r2SCAN meta-GGA run on tetragonal Lu1 O8 Ta1 Ti2 (I4̄m2) finished: electron effective mass = 1.08 m_0
r2SCAN+rVV10 run on monoclinic F5 W1 (C2/c), under biaxial strain of -1.2% in the (001) plane finished: lattice parameter along the a axis = 9.244 angstrom, lattice parameter b = 4.866 angstrom, unit-cell edge length c = 7.537 angstrom, crystal density = 5.989 g/cm3, mean nearest-neighbour distance = 1.878 angstrom, shortest center-to-vertex distance in the W coordination polyhedron = 1.857 angstrom
MS-B86bl run on ZrPd (P4/nmm) finished: electronic density of states near the Fermi level (within about 0.2 eV) = 0.878 states/eV per atom
DFT (PBEsol) run on monoclinic Sc1 Te2 (C2/m) finished: lattice parameter along the a axis = 7.070 angstrom, lattice parameter b = 13.52 angstrom, unit-cell edge length c = 3.898 angstrom, crystal density = 6.406 g/cm3, mean nearest-neighbour distance = 2.897 angstrom, mean bond length at the Te site for 4-fold coordination = 2.998 angstrom